AlCuIr2 (P4/mmm) by mBEEF → E_f -0.42 eV per atom
RhTa4 (I4/m) by MACE-MPA-0 (machine-learned potential) → E_f -0.21 eV per atom
Ir4Zr4Si3Ge (Pm), -4.5% axial strain along [100] at fixed cross-section by HISS → calculated energy band gap 0.00 eV
Fe3CoPd4 (P4/mmm) by PBEsol+DMFT → calculated energy band gap 0.00 eV